Simulation summary

With r2SCAN-L, we obtain for Ag3AsO4 (P-43n) (-1% biaxial strain in the (001) plane) a density of states within about 0.4 eV of the Fermi level of 0.281 states/eV per atom. With WC, we obtain for MnTi$_{2}$Se$_{4}$ (C2/m) (uud spin arrangement) a density of states within about 0.4 eV of the Fermi level of 0.609 states/eV per atom, a spin polarisation near the Fermi level of -4.71 %, a largest spin moment on one atom of 3.777 μB and an energy relative to the parallel start of 33.75 meV per Mn atom. Calculations on MnFe$_{3}$B$_{4}$ (C2/m) with DFT-PBEsol yield a density of states within about 0.4 eV of the Fermi level of 0.663 states/eV per atom, a spin polarisation near the Fermi level of -36.30 %, a largest spin moment on one atom of 1.639 μB and an energy relative to the Pmm2 order of -3.214 meV/atom. With MGGAC, we obtain for Co$_{8}$Sn (I4/mmm) (alternating spin-up and spin-down (001) planes) a density of states within about 0.4 eV of the Fermi level of 1.069 states/eV per atom and a largest spin moment on one atom of 1.545 μB.